Computed values

crystal  space group  case  theory  remark  result
Co3Pt2Cu3  #115  -  GGA-PBE  doubtful: it includes the strain energy of another functional's geometry  formation energy per atom 0.02 eV per atom
ordered In0.5Ga0.25Al0.25P  #111  In_Ga^{0} center, vs. pure elements, 32 atoms/cell  MACE-MPA-0 (machine-learned potential)  -  ΔEf 0.37 eV
ordered Ga0.2Al0.8As0.6Sb0.4  #8  -  GGA-PBE  -  a-axis length 7.260 angstrom; b lattice parameter 4.193 angstrom; unit-cell parameter c 17.30 angstrom
ZrTa2C3  P21/m  -  GGA-PBEsol  -  formation energy per atom -0.80 eV per atom
Ti5C2N3  #166  B_C center, x_B = 25%  GGA-PBEsol  -  N(E) within ~0.4 eV of EF 0.347 states/eV per atom
C14 HfCr2  -  V_Cr^{0} center (site 1 of 2), 36-atom host supercell, Hf-rich regime  GGA-PBEsol  -  ΔEf 3.39 eV
In2AlAs2Sb  Imm2  (010) surface, 8.6 Å film  HSE  -  ionization energy 5.06 eV
MgCuAl2  -  (001) film, about 14 Å thick, with Ti for the outermost Al  GGA-PBEsol  -  N(E) within ~0.2 eV of EF 0.576 states/eV per atom; spin polarization ratio near the Fermi energy 43.87 %; maximum atom-resolved spin moment 0.967 Bohr magnetons